DFT results

Im-3m Cr(100) on F-43m ZnTe(100), fit 2 / r²SCAN+rVV10 with HSE06 band edges (remark: this method failed a lab check: a barrier's change between two metals on one substrate) / electron Schottky barrier 0.556 eV / hole Schottky barrier 1.48 eV
ZrWSi [P-62m, No. 189] / DFT-PBEsol / total magnetic moment per atom 0.00 μB per atom
In4GaN5 [Cmc21] / DFT-r2SCAN / B0 149 GPa
ZrH2(101) (I4/mmm)/InF3(01-12) (R-3c) stack / r²SCAN+rVV10 (remark: this method failed a lab check: work of separation) / work of separation W_sep 1.56 J m⁻²
ScTi2C3 [I4/mmm] / DFT-r2SCAN / calculated E_gap 0.00 eV
Cu(111) (Fm-3m)/TaBO4(110) (I41/amd) stack / r²SCAN+rVV10 (remark: this method failed a lab check: work of separation) / work of separation W_sep 1.01 J m⁻²
KMgF3(100) (Pm-3m)/Ca4P2O(001) (I4/mmm) stack / r²SCAN+rVV10 / work of separation W_sep 0.709 J m⁻² / closest atomic contact across the interface 2.44 Å / interface dipole Δ -0.573 eV
F-43m ZnS(110) on P63mc GaN(10-10), fit 2 / r²SCAN+rVV10 / work of separation W_sep 1.60 J m⁻² / closest atomic contact across the interface 1.99 Å / interface dipole Δ 0.252 eV